First-principles data

Within rev-vdW-DF2, an overlayer of C<sub>6</sub>H<sub>6</sub> on the TiSi<sub>2</sub>(131) slab terminated by both Si and Ti atoms (Strukturbericht C54, bulk axes a < b < c) (surface cell area 1.84 nm²) (remark: at best metastable in rev-vdW-DF2; a forced packing, past saturation) is found to have an eΦ at an adsorbate coverage of 3.3 per nm² of 3.33 eV and an average net Bader charge on each adsorbate at 3.3 nm^-2 of -0.38 e.
A freestanding (100) thin film (t = 1.04 nm) of cubic ruthenium aluminide (Pm-3m, #221) (ordered array of 5.6 nitrogen adatoms per nm² on the upper face of 7 atomic layers ending in aluminum on both sides) was studied in r²SCAN (remark: this method missed its lab check on elements' work functions), where its (Φ<sub>top</sub> + Φ<sub>bottom</sub>)/2 equals 3.57 eV.
A free-standing 1.19 nm thick (101) film of WSi2 (I4/mmm) (12 atomic layers, both faces Si-terminated and cut 0.99 Å above the next W layer) was studied in PBEsol on rescaled r2SCAN geometries (remark: this method missed its lab check on elements' work functions), where its work function Φ equals 5.08 eV.
Within rev-vdW-DF2, an adlayer of CH3O on Si-terminated NiSi2(111) (1.15 nm² cell) is found to have an eΦ at an adsorbate coverage of 0.9 per nm² of 4.56 eV, an average net Bader charge on each adsorbate at 0.9 nm^-2 of -0.80 e, an eΦ at an adsorbate coverage of 2.6 per nm² of 4.31 eV, an average net Bader charge on each adsorbate at 2.6 nm^-2 of -0.80 e, an eΦ at an adsorbate coverage of 4.3 per nm² of 4.16 eV and an average net Bader charge on each adsorbate at 4.3 nm^-2 of -0.80 e.
pseudomorphic Re/W(110) (3 atomic layers) was studied in r2SCAN+rVV10, where its Φ equals 4.92 eV, its closest film–substrate contact to W, first film layer equals 2.70 Å, its first-layer Bader charge per atom equals -0.22 e, its absolute value of the Hirshfeld-projected spin moment per atom, top layer equals 0.00 Bohr magnetons and its top-layer ε<sub>d</sub> relative to E<sub>F</sub> equals -0.68 eV.
A free-standing 0.79 nm thick (001) film of Mo2N (I41/amd) (12 atomic layers) was studied in RPBE on rescaled r2SCAN geometries (remark: this method missed its lab check on elements' work functions), where its work function Φ equals 3.59 eV.
pseudomorphic Re/Fe(100) (2 atomic layers) was studied in r2SCAN+rVV10, where its Φ equals 4.60 eV, its closest film–substrate contact to Fe, first film layer equals 2.62 Å, its first-layer Bader charge per atom equals -0.08 e, its absolute value of the Hirshfeld-projected spin moment per atom, top layer equals 0.04 Bohr magnetons and its top-layer ε<sub>d</sub> relative to E<sub>F</sub> equals -0.72 eV.
Within rev-vdW-DF2, atomic nitrogen adsorbed as a layer on Si-terminated CoSi<sub>2</sub>(111) (surface cell area 1.12 nm²) (remark: the surface itself rearranges; lies above a mixture of thinner and denser layers in rev-vdW-DF2; may be far too high, as forms that rebuild the surface were set aside) is found to have an eΦ at an adsorbate coverage of 8.1 per nm² of 4.91 eV, an average net Bader charge on each adsorbate at 8.1 nm^-2 of -1.91 e, an eΦ at an adsorbate coverage of 9.9 per nm² of 5.03 eV and an average net Bader charge on each adsorbate at 9.9 nm^-2 of -2.02 e.
an adlayer of NiCp on Ni-terminated δ-Ni2Si(100) (axes b < a < c) (surface cell area 1.57 nm²) was studied in rev-vdW-DF2 (remark: lies above a mixture of thinner and denser layers in rev-vdW-DF2), where its eΦ at an adsorbate coverage of 1.9 per nm² equals 3.99 eV, its average net Bader charge on each adsorbate at 1.9 nm^-2 equals -0.20 e, its eΦ at an adsorbate coverage of 5.1 per nm² equals 4.56 eV and its average net Bader charge on each adsorbate at 5.1 nm^-2 equals -0.19 e.
Within rev-vdW-DF2, an adlayer of atomic Cl on Al-terminated Al3Ta(110) (1.4 nm² cell) (remark: the surface itself rearranges; at best metastable in rev-vdW-DF2; lies above a mixture of thinner and denser layers in rev-vdW-DF2; may be far too high, as forms that rebuild the surface were set aside) is found to have an eΦ at an adsorbate coverage of 10.8 per nm² of 5.50 eV, an average net Bader charge on each adsorbate at 10.8 nm^-2 of -0.81 e, an eΦ at an adsorbate coverage of 11.5 per nm² of 5.49 eV and an average net Bader charge on each adsorbate at 11.5 nm^-2 of -0.82 e.
Within rev-vdW-DF2, layer of O adatoms on the (110) surface of IrAl with mixed Al-Ir termination (surface cell area 1.02 nm²) (remark: the surface itself rearranges) is found to have an eΦ at an adsorbate coverage of 13.7 per nm² of 5.71 eV, an average net Bader charge on each adsorbate at 13.7 nm^-2 of -1.36 e, an eΦ at an adsorbate coverage of 15.6 per nm² of 5.80 eV and an average net Bader charge on each adsorbate at 15.6 nm^-2 of -1.36 e.
Within rev-vdW-DF2, surface-bound CH on the (111) facet of nickel (surface cell area 0.85 nm²) is found to have an eΦ at an adsorbate coverage of 18.9 per nm² of 2.94 eV and an average net Bader charge on each adsorbate at 18.9 nm^-2 of -0.29 e.
A freestanding (100) thin film (t = 1.72 nm) of tetragonal tantalum arsenide (I4<sub>1</sub>md, #109) (thickness of 10 atomic planes) was studied in RPBE on rescaled r2SCAN geometries (remark: this method missed its lab check on elements' work functions), where its work function Φ equals 4.55 eV.
H-adsorbed Al(111) (θ = 3.6 H/nm², initially adsorbate-free surface) (0.83 nm² surface cell) was studied in rev-vdW-DF2//r2SCAN+rVV10 (remark: r2SCAN+rVV10 missed its lab check on level shifts), where its Φ equals 4.43 eV and its ΔWF vs. unmodified surface equals 0.19 eV.
Within rev-vdW-DF2, an adlayer of C2H4 on Ir(211) (1.09 nm² cell) is found to have an eΦ at an adsorbate coverage of 3.7 per nm² of 4.49 eV, an average net Bader charge on each adsorbate at 3.7 nm^-2 of -0.12 e, an eΦ at an adsorbate coverage of 5.5 per nm² of 4.47 eV, an average net Bader charge on each adsorbate at 5.5 nm^-2 of -0.19 e, an eΦ at an adsorbate coverage of 6.4 per nm² of 4.39 eV and an average net Bader charge on each adsorbate at 6.4 nm^-2 of -0.20 e.
Within r2SCAN+rVV10, pseudomorphic Zn/Rh(100) (3 atomic layers) is found to have a Φ of 4.59 eV, a closest film–substrate contact to Rh, first film layer of 2.62 Å, a first-layer Bader charge per atom of 0.23 e and an absolute value of the Hirshfeld-projected spin moment per atom, top layer of 0.00 Bohr magnetons.
Within RPBE on rescaled r2SCAN geometries, a free-standing 0.68 nm thick (112) film of NbAs (I41md) (6 atomic layers, unlike faces with the top one Nb-terminated) (remark: this method missed its lab check on elements' work functions) is found to have a (Φ<sub>top</sub> + Φ<sub>bottom</sub>)/2 of 4.01 eV.
Within r2SCAN+rVV10, an epitaxial Au film lattice-matched in plane to the bare MgO(100) substrate (1-monolayer film) is found to have a Φ of 6.02 eV, a closest film–substrate contact to O, first film layer of 2.77 Å, a first-layer Bader charge per atom of -0.08 e, an absolute value of the Hirshfeld-projected spin moment per atom, top layer of 0.00 Bohr magnetons and a top-layer ε<sub>d</sub> relative to E<sub>F</sub> of -2.38 eV.
Within r2SCAN+rVV10, pseudomorphic Pt/Pd(110) (3 atomic layers) (remark: the program warned about an electronic state; the slab's magnetism may be an artefact) is found to have a Φ of 5.38 eV, a closest film–substrate contact to Pd, first film layer of 2.74 Å, a first-layer Bader charge per atom of -0.07 e, an absolute value of the Hirshfeld-projected spin moment per atom, top layer of 0.35 Bohr magnetons and a top-layer ε<sub>d</sub> relative to E<sub>F</sub> of -2.33 eV.
Within RPBE on rescaled r2SCAN geometries, a freestanding (110) thin film (t = 2.26 nm) of tetragonal copper dialuminide (I4/mcm, #140) (21-layer slab, Al-terminated on both sides, outermost Al–Al interlayer spacing 1.35 Å before relaxation) (remark: this method missed its lab check on elements' work functions) is found to have a work function Φ of 4.32 eV.
A free-standing wire, 0.91 nm across and running along [100], of cubic nickel monoaluminide (Pm-3m, #221) (wire stoichiometry Al<sub>8</sub>Ni<sub>8</sub>, 16 atoms in the 1D unit cell) was studied in PBEsol on rescaled r2SCAN geometries (remark: this method missed its lab check on elements' work functions), where its work function Φ equals 4.53 eV.
Within r2SCAN+rVV10, O-precovered Mo(110) (θ_O = 0.5 ML, 2×1, threefold hollows) after F adsorption to a coverage of 10.7 nm⁻² (1.12 nm² surface cell) (remark: a rebuilt layer, which a real surface needn't reach; this method missed its lab check on level shifts) is found to have a Φ of 6.14 eV and a ΔWF vs. unmodified surface of 0.97 eV.
Within r2SCAN+rVV10, one Ni atom on free-standing graphene with a single C vacancy whose 3 rim atoms are replaced by N (where it lands, in a periodic sheet of 71 atoms) is found to have an E<sub>vac</sub> − E<sub>F</sub> on the atom's side of 3.35 eV.
single Sn atom on freestanding 1H-TaS<sub>2</sub> monolayer with one S vacancy in the top S layer (deposited from above, final relaxed position, 47 atoms in the periodic sheet) was studied in rev-vdW-DF2, where its E<sub>vac</sub> − E<sub>F</sub> on the atom's side equals 5.73 eV.